cubic F6HfZn (Fm-3m); PET-MAD-S 1.6 (machine-learned potential); Hill shear modulus: 32.23 GPa; VRH-averaged elastic modulus E: 86.02 GPa; C11: 187.3 GPa; C12: 36.39 GPa; C44: 16.70 GPa; isotropic Poisson ratio (VRH): 0.335
triclinic BeCl5CsMg (P1); DFT-r2SCAN; Hill shear modulus: 5.50 GPa; VRH-averaged elastic modulus E: 13.85 GPa; maximum phonon frequency at Γ (simulation cell): 634.9 cm⁻¹; isotropic Poisson ratio (VRH): 0.260; polycrystalline longitudinal sound velocity: 2.612 km/s; polycrystalline transverse sound velocity: 1.487 km/s
rhombohedral Al6As3GaP4 (R3m); SevenNet-l3i5 (machine-learned potential); Hill shear modulus: 36.15 GPa; VRH-averaged elastic modulus E: 93.57 GPa; C11: 133.9 GPa; C12: 53.63 GPa; C13: 41.39 GPa; C33: 141.2 GPa
tetragonal Ag2HgSiTe4 (I-42m); DFT-r2SCAN; Hill shear modulus: 14.47 GPa; VRH-averaged elastic modulus E: 39.17 GPa; C11: 56.79 GPa; C12: 37.50 GPa; C13: 39.04 GPa; C33: 55.71 GPa
monoclinic AgO2Sb (C2/c); vdW-DF2 (remark: doubtful: the cell is unstable against strain in DFT); Hill shear modulus: 10.56 GPa; VRH-averaged elastic modulus E: 27.98 GPa; isotropic Poisson ratio (VRH): 0.325; polycrystalline longitudinal sound velocity: 2.714 km/s; polycrystalline transverse sound velocity: 1.382 km/s; θ_D^el: 170.9 K
hexagonal Ga2LaNi4Y (P-6m2); SevenNet-l3i5 (machine-learned potential); Hill shear modulus: 31.72 GPa; VRH-averaged elastic modulus E: 85.87 GPa; C11: 164.3 GPa; C12: 89.53 GPa; C13: 68.74 GPa; C33: 118.2 GPa
tetragonal CuRh2Zn (I-4m2); SevenNet-0 (machine-learned potential); Hill shear modulus: 43.64 GPa; VRH-averaged elastic modulus E: 122.2 GPa; C11: 224.2 GPa; C12: 187.3 GPa; C13: 193.1 GPa; C33: 248.3 GPa
orthorhombic Pb4Si3Sn (Amm2); MACE-MPA-0 (machine-learned potential); Hill shear modulus: 7.74 GPa; VRH-averaged elastic modulus E: 21.67 GPa; maximum phonon frequency at Γ (simulation cell): 353.7 cm⁻¹; isotropic Poisson ratio (VRH): 0.400; polycrystalline longitudinal sound velocity: 2.639 km/s; polycrystalline transverse sound velocity: 1.077 km/s
rhombohedral Al5As5Ga2Sb2 (R3m); DFT-PBEsol; Hill shear modulus: 36.79 GPa; VRH-averaged elastic modulus E: 92.95 GPa; C11: 121.4 GPa; C12: 41.13 GPa; C13: 33.63 GPa
orthorhombic AlAsIn6Sb6 (Imm2); PET-MAD-S 1.6 (machine-learned potential); Hill shear modulus: 22.13 GPa; VRH-averaged elastic modulus E: 57.15 GPa; maximum phonon frequency at Γ (simulation cell): 306.6 cm⁻¹; isotropic Poisson ratio (VRH): 0.291; empirical-model Hv: 3.341 GPa; polycrystalline longitudinal sound velocity: 3.709 km/s
RbKSb2S4 (C2); PET-OMat-S+D3(BJ) (machine-learned potential); Hill shear modulus: 8.71 GPa; VRH-averaged elastic modulus E: 22.65 GPa; isotropic Poisson ratio (VRH): 0.300; polycrystalline longitudinal sound velocity: 2.980 km/s; polycrystalline transverse sound velocity: 1.593 km/s; θ_D^el: 170.4 K
ZnSnSbP (Cc); DFT-PBEsol; Hill shear modulus: 31.40 GPa; VRH-averaged elastic modulus E: 79.84 GPa; maximum phonon frequency at Γ (simulation cell): 330.7 cm⁻¹; energy relative to the composition-weighted average of ZnSnP2 and ZnSnSb2 in their I-42d forms: 20.41 meV per atom; isotropic Poisson ratio (VRH): 0.271; polycrystalline longitudinal sound velocity: 4.333 km/s
rhombohedral AuLaPd2 (R3m); SevenNet-0 (machine-learned potential); Hill shear modulus: 16.05 GPa; VRH-averaged elastic modulus E: 45.16 GPa; C11: 132.7 GPa; C12: 89.33 GPa; C13: 61.36 GPa; C33: 81.60 GPa
C2Ca-II (C2/c); DFT-r2SCAN; Hill shear modulus: 18.55 GPa; VRH-averaged elastic modulus E: 50.13 GPa; isotropic Poisson ratio (VRH): 0.351; polycrystalline longitudinal sound velocity: 6.069 km/s; polycrystalline transverse sound velocity: 2.907 km/s
tetragonal AgGeNi2 (P4/mmm); MACE-MPA-0 (machine-learned potential); Hill shear modulus: 44.36 GPa; VRH-averaged elastic modulus E: 120.8 GPa; C11: 203.6 GPa; C12: 89.53 GPa; C13: 138.0 GPa; C33: 177.8 GPa
cubic In6O12Sr4Te (I-43m); DFT-PBEsol; Hill shear modulus: 10.73 GPa; VRH-averaged elastic modulus E: 30.44 GPa; C11: 70.39 GPa; C12: 58.52 GPa; C44: 15.93 GPa
Fr2MoAgCl6 (Fm-3m); optPBE-vdW; Hill shear modulus: 10.90 GPa; VRH-averaged elastic modulus E: 29.04 GPa; C11: 40.99 GPa; C12: 22.86 GPa; C44: 12.33 GPa; max. atomic spin moment m_s: 2.449 Bohr magnetons
trigonal CsIrS2 (P-3m1); PET-MAD-S 1.6 (machine-learned potential); Hill shear modulus: 36.49 GPa; VRH-averaged elastic modulus E: 93.43 GPa; C11: 135.6 GPa; C12: 47.63 GPa; C13: 38.27 GPa; C33: 120.8 GPa
LiLaSTe (P3m1); MACE-MPA-0 (machine-learned potential); Hill shear modulus: 14.45 GPa; VRH-averaged elastic modulus E: 37.92 GPa; C11: 66.85 GPa; C12: 24.19 GPa; C13: 19.18 GPa; C33: 49.05 GPa
tetragonal Mg5S4Te (I-4); DFT-PBEsol; Hill shear modulus: 16.40 GPa; VRH-averaged elastic modulus E: 44.54 GPa; C11: 69.94 GPa; C12: 40.62 GPa; C13: 46.43 GPa; C33: 64.39 GPa
YNi3Au2 (P6/mmm); SevenNet-l3i5 (machine-learned potential); Hill shear modulus: 48.81 GPa; VRH-averaged elastic modulus E: 130.1 GPa; C11: 206.4 GPa; C12: 100.8 GPa; C13: 86.90 GPa; C33: 206.9 GPa
BaSrZn2Sn2 (P-3m1); PET-OMat-S (machine-learned potential); Hill shear modulus: 24.04 GPa; VRH-averaged elastic modulus E: 58.37 GPa; C11: 85.08 GPa; C12: 15.78 GPa; C13: 23.37 GPa; C33: 34.70 GPa
tetragonal HgLuO2Y (I4mm); MACE-MPA-0 (machine-learned potential) (remark: doubtful: it relaxed to a cell whose proportions differ from the given one's by over 8%); Hill shear modulus: 28.79 GPa; VRH-averaged elastic modulus E: 74.89 GPa; C11: 121.0 GPa; C12: 47.43 GPa; C13: 34.98 GPa; C33: 94.04 GPa
tetragonal Sc3YZn4 (P4/mmm); SevenNet-0 (machine-learned potential); Hill shear modulus: 18.68 GPa; VRH-averaged elastic modulus E: 51.42 GPa; C11: 95.22 GPa; C12: 51.73 GPa; C13: 60.12 GPa; C33: 88.50 GPa